DFT results

We ran RPBE//r²SCAN+rVV10 on the reaction OH(surface) + 1/2 Cl2(g) → Cl(surface) + 1/2 O2(g) + 1/2 H2(g) on a-HfO<sub>2</sub> surface after ligand exchange of 3.3 OH/nm² by Cl, starting from 6.7 OH/nm² (simulation cell with a 1.20 nm² cross-section parallel to the surface) (remark: not checked against measurements; a rebuilt layer, which a real surface needn't reach; one patch of a glass that a learned potential made) and found that its average reaction energy from zero to this coverage is 1.10 eV.